Computed values

crystal, space group, system, functional, remark, result
Cs4GaBr5, I4, -, hybrid DFT (HSE06), -, mean atomic volume 46.6 A^3/atom
VIrRh, P6_3/mmc, -, mBEEF, -, heat of formation -0.47 eV atom⁻¹
Ba4O3, P-43m, +2.4% biaxial strain in the (111) plane, mBEEF, -, mean atomic volume 32.4 A^3/atom
PbLaS2F, P4/nmm, on the lattice of BaLaS2F, DFT (r2SCAN), -, lowest ω_opt(Γ) (< 0 if imaginary) -67.94 cm⁻¹
ZrNiSi, Imma, -, SevenNet-l3i5 (machine-learned potential), -, lowest ω_opt(Γ) (< 0 if imaginary) 137.2 cm⁻¹
Nb4Ti2Mo3, P-3m1, -, DFT-PBEsol, -, bulk elastic modulus 195 GPa
HfIr3, Pm-3m, -, DFT (r2SCAN), without LO-TO splitting, top zone-centre optical mode 175 cm⁻¹
PbAtI, Cm, -, r²SCAN+rVV10, -, mass per unit volume 6.920 g/cm^3; mean nearest-neighbour distance 3.263 Å; a-axis lattice constant 29.79 Å; lattice constant b 4.587 Å; cell length c 7.931 Å; lattice parameter β (conventional cell) 105.4 degrees
Ru2CuAl3, Cmmm, -, DFT-PBEsol, -, heat of formation -0.60 eV atom⁻¹
ordered Ge0.25Si0.75, P2/m, -, GFN1-xTB (tight binding), -, mean atomic volume 22.5 A^3/atom
Ca2VAsO7, Cm, -0.5% uniaxial strain along [100], mBEEF, -, "energy relative to the unstrained structure 0.127 meV per atom; σ (uniaxial, tension positive) -0.663 GPa"
chalcopyrite CuBS2, -, "+1% uniaxial strain along [110], other dimensions held", DFT (r2SCAN), -, "energy relative to the unstrained structure 1.002 meV per atom; σ (uniaxial, tension positive) 2.263 GPa"